Simulation summary

We ran DFT (LDA) on barium zincate (space group P3$_{1}$21, no. 152) and found that its calculated energy band gap is 2.30 eV.
We ran DFT (r2SCAN) on Si substituting for Al (site 1 of 3) in Ga3Al3P5Sb (space group P3m1) (1 in 9) and found that its substitution energy is 2.14 eV.
We ran DFT (r2SCAN) on a neutral interstitial H atom in calcium platinum lead oxide CaPtPb$_{2}$O$_{6}$ (space group Cmmm, no. 65) (30-atom cell, from the pure elements) and found that its energy of formation is -0.43 eV.
We ran rev-vdW-DF2 on Nb substituting for W (site 1 of 5) in ordered WGe$_{0.2}$Si$_{1.8}$ (space group I4mm, no. 107) (10% Nb) and found that its near-Fermi-level density of states (DOS, window half-width ≈ 0.4 eV) is 0.183 states/eV per atom.